DFT results

r²SCAN+rVV10//rev-vdW-DF2 run on the reaction BHN(C(CH3)(NCH3))(CH3)* → BN(C(CH3)(NCH3))(CH3)* + H* on Ru(10-11) (remark: the same calculation in rev-vdW-DF2 missed its lab check) finished: activation energy from the adsorbed reactant = 0.06 eV
RPBE//rev-vdW-DF2 run on reaction Al(CH3CH(CH2)CH3)2(acac)* → Al(CH3CH(CH2)CH3)(acac)* + CH3CH(CH2)CH3* on Al-terminated NiAl(100), acac: acetylacetonate finished: activation energy from the adsorbed reactant = 0.53 eV, transition-state energy relative to the gas-phase reactant = -0.48 eV
RPBE//rev-vdW-DF2 run on reaction cyclo[C(CH3)(NCH3)N(CH3)SiH]* → SiHN(C(CH3)(NCH3))(CH3)* on Ni/Si-terminated NiSi(010) (axes b < a < c) finished: activation energy from the adsorbed reactant = 0.11 eV
RPBE//rev-vdW-DF2 run on CH3CH* → CH3C* + H* on Rh(100) finished: activation energy from the adsorbed reactant = 0.07 eV
optB88-vdW//rev-vdW-DF2 run on CO2(ads) → CO(ads) + O(ads) on Ir(211) with a preadsorbed CO density of 9.1 nm⁻², 1.09 nm² cell (remark: the same calculation in rev-vdW-DF2 missed its lab check on clean surfaces' barriers) finished: activation energy from the adsorbed reactant = 1.16 eV, reverse activation energy relative to the separately adsorbed products = 0.74 eV, transition-state energy relative to the gas-phase reactant = 0.87 eV
RPBE//rev-vdW-DF2 run on surface reaction COOH_ads → CO2_ads + H_ads on RuAl(110), Al/Ru termination finished: activation energy from the adsorbed reactant = 0.99 eV
optB88-vdW//rev-vdW-DF2 run on the reaction MoO2Br2* → MoOBr2* + O* on Si-terminated tetragonal MoSi2(112) precovered with 5.6 I per nm², 1.24 nm² cell (remark: the same calculation in rev-vdW-DF2 missed its lab check on clean surfaces' barriers; the surface itself rearranges; the layer rearranges into a higher form than its reference, and a lower one may exist; the barrier may be too high, as the path starts above the reactants' lowest state; the search may have missed a lower arrangement of the layer) finished: activation energy from the adsorbed reactant = 1.38 eV
RPBE//rev-vdW-DF2 run on surface reaction CH3CH(CH2)N_ads → CH3CH(CH)N_ads + H_ads on CoSi2(110), Co/Si termination finished: activation energy from the adsorbed reactant = 0.49 eV